Computed values

Ba2LaAg5O6 (space group C2/m) by r²SCAN -> electrons per atom (filled shells, Ag 4d) 9.8, band centre from the valence band top (filled shells, Ag 4d) -3.06 eV, electrons per atom (filled shells, Ba 5p) 5.9, band centre from the valence band top (filled shells, Ba 5p) -11.23 eV, electrons per atom (filled shells, La 5d) 1.3, band centre from the valence band top (filled shells, La 5d) -2.45 eV
HfNbS4 (space group P2/m) by r²SCAN+rVV10 -> electrons per atom (filled shells, Hf 5d) 2.7, electrons per atom (filled shells, Nb 4d) 3.8, electrons per atom (filled shells, S 3p) 4.5, band centre from the Fermi level (filled shells, S 3p) -3.61 eV